DFT results

At the RPBE on rescaled rev-vdW-DF2 geometries level, substitutional In at a site 2.2 Å below the Rh(111) surface (remark: the same calculation in rev-vdW-DF2 missed its lab check on pure metals) shows a substitutional incorporation energy (In source: gaseous InH3 minus 3/2 H2, Rh sink: crystalline Rh) of -1.98 eV and an E_seg (vs. equivalent site 4.3 Å deep, negative when this site is preferred) of -0.22 eV. According to BEEF-vdW on rescaled rev-vdW-DF2 geometries, substitutional Al at the Si site 3.8 Å below the Co/Si-terminated CoSi2(110) surface (remark: the same calculation in rev-vdW-DF2 missed its lab check on pure metals) has an Al_Si defect formation energy with chemical potentials from solid Al and solid Si of 0.03 eV.